First-principles data

Compound & Space group & Method & Shear modulus [GPa] & Young's modulus [GPa] \\
\hline
Sc2PdPt3Al2 & No. 224 & DFT (PBE) & 23.3 & 66 \\
Heusler ScPd2Ga & - & DFT (PBE) & 32 & 88 \\
Mo2CrSi6 & No. 69 & r2SCAN meta-GGA & 189.7 & 440 \\
RhPdAg2Cd4 & No. 123 & r2SCAN+rVV10 & 35 & 95 \\
LaCl & No. 166 & r2SCAN+rVV10 & 12 & 32 \\
GdPt3B2 & No. 191 & r2SCAN meta-GGA & 92 & 242 \\
Sc3Ru3SiAs2 & P-62m & r2SCAN meta-GGA & 96.5 & 243 \\
CsBaBiSnTe5 & No. 36 & r2SCAN+rVV10 & 9 & 23 \\
MgVO3 & No. 63 & r2SCAN meta-GGA & 37 & 100 \\
alpha-BaZn2As2 & No. 62 & r2SCAN+rVV10 & 36 & 91 \\
ZrFeBe2 & No. 166 & r2SCAN meta-GGA & 65 & 165 \\
GdLuN2 & No. 166 & DFT (PBE) & 120.5 & 288 \\
AlB2-type YB2 & - & r2SCAN meta-GGA & 157.5 & 360 \\
FeSe2 & Pa-3 & r2SCAN meta-GGA & 108 & 251 \\
Gd2Mg3Au5 & No. 87 & DFT (PBE) & 15.5 & 44 \\
LiZnP & F-43m & r2SCAN meta-GGA & 57 & 135 \\
NiPt3Si2 & No. 189 & r2SCAN meta-GGA & 51 & 142 \\
NiCrO4 & No. 63 & r2SCAN+U & 54 & 133 \\
VCoB3 & No. 63 & DFT (PBE) & 207 & 502 \\
KPt6TlB2 & No. 191 & r2SCAN meta-GGA & 40 & 110 \\
CsPtAg & No. 194 & r2SCAN meta-GGA & 13 & 34 \\
RhCdH & No. 123 & r2SCAN meta-GGA & 48 & 128 \\
Mg3NbB6 & No. 160 & r2SCAN meta-GGA & 105 & 254 \\
Na2AgAs & No. 63 & r2SCAN+rVV10 & 20 & 50 \\
RbNiO2 & No. 59 & r2SCAN+rVV10 & 29 & 76 \\
KNaTa2O6 & No. 148 & r2SCAN meta-GGA & 40 & 104 \\
CuPtO2 & No. 53 & r2SCAN meta-GGA & 49 & 134 \\
PrPt2B & No. 180 & DFT (PBE) & 42.1 & 115 \\
Ba2Os2Ir2B & No. 44 & r2SCAN meta-GGA & 31 & 86 \\
Hf2NiN & No. 63 & r2SCAN meta-GGA & 81 & 213 \\
Ti3VC4 & No. 221 & r2SCAN meta-GGA & 205 & 494 \\
LiCo2Ga & Fm-3m & DFT (PBE) & 58 & 151 \\